First-principles data

Crystal  Symmetry  System  Method  Remark  Result
monoclinic Ga$_{2}$O$_{3}$  -  Si-on-Ga substitution neighboring a Ga-site vacancy, charge -1, spin 1/2, on the Ga site with 4 O at a mean 1.84 Å and the Ga site with 4 O at a mean 1.84 Å, about Cs symmetry, nucleus: Ga with 4 O at 1.84 Å, 4.24 Å from the atom with the most spin  HSE06  this charge is never the stable one  quadrupole coupling eQVzz/h of ⁶⁹Ga 18.1 MHz; field-gradient asymmetry η 0.81; net spin on the atom (in its Voronoi cell) 0.004 electrons; net s spin on the atom (in its PAW sphere) 0.001 electrons; net p spin on the atom (in its PAW sphere) 0.004 electrons; net d spin on the atom (in its PAW sphere) 0.002 electrons
GaN  -  Si-on-Ga substitution neighboring a Ga-site vacancy, charge +1, spin 3/2, about C1 symmetry, nucleus: Ga with 4 N at 1.92 to 1.98 Å, 5.16 Å from the atom with the most spin  PBEsol on HSE06 geometries  a state with opposed spins is lower; the ground state is unsure  quadrupole coupling eQVzz/h of ⁶⁹Ga -12.5 MHz; net spin on the atom (in its Voronoi cell) -0.002 electrons
InGaZnO4  P2/m  W on In's site next to a vacancy of Ga, Ga and Zn ordered in rows, charge +1, spin 1/2, on the In site with 6 O at a mean 2.19 Å, about C1 symmetry, nucleus: Ga with 5 O at 1.81 to 2.15 Å, 2.15 Å from the atom with the most spin  PBEsol on HSE06 geometries  not fully relaxed  quadrupole coupling eQVzz/h of ⁶⁹Ga -14.1 MHz; net spin on the atom (in its Voronoi cell) -0.006 electrons